Calculated properties

We ran HSE06 on the Zr self-interstitial (Zr(i)) in monoclinic zirconia (P21/c) (charge -1, spin 1/2, about C1 symmetry, nucleus: Zr with 7 O at 2.14 to 2.31 Å and 1 Zr at 2.67 Å, with the most spin) (remark: not checked against measurements) and found that its quadrupole interaction constant eQV_zz/h for zirconium-91 is 30.9 MHz and its asymmetry parameter η is 0.78.
When a N-on-O substitution (N(O)) in HZO (Pc) (polar orthorhombic phase, Hf and Zr in alternate (001) planes, charge 0, spin 1/2, on the O site with 2 Hf and 1 Zr at a mean 2.11 Å, about C1 symmetry, nucleus: Zr with 6 O at 2.04 to 2.29 Å and 1 N at 2.20 Å, 2.2 Å from the atom with the most spin) is calculated with HSE06 (remark: this charge is never the stable one), the quadrupole interaction constant eQV_zz/h for zirconium-91 is 15.6 MHz, the asymmetry parameter η is 0.85, the spin-up minus spin-down electron count in the atom's Voronoi cell is -0.007 electrons, the PAW-sphere s spin population of the atom is -0.003 electrons, the d contribution to the site's PAW-sphere spin magnetisation is -0.007 electrons and the f-electron spin density integrated over the atomic PAW sphere is 0.001 electrons.
When a vacant Zr site (Va(Zr)) in zirconium silicate (I41/amd) (charge -3, spin 1/2, about Cs symmetry, nucleus: Zr with 8 O at 2.10 to 2.31 Å, 4.22 Å from the atom with the most spin) is calculated with DD-PBE0 on HSE06 geometries (remark: this charge is never the stable one; the state is in doubt), the quadrupole interaction constant eQV_zz/h for zirconium-91 is -27.1 MHz and the spin-up minus spin-down electron count in the atom's Voronoi cell is 0.000 electrons.
We ran PBEsol on HSE06 geometries on Zr on Al's site in alpha-Al2O3 (R-3c) (charge -1, spin 1, about C3 symmetry, nucleus: Zr with 6 O at 2.12 to 2.23 Å, part of the defect and with the most spin) (remark: not checked against measurements) and found that its quadrupole interaction constant eQV_zz/h for zirconium-91 is -65.3 MHz.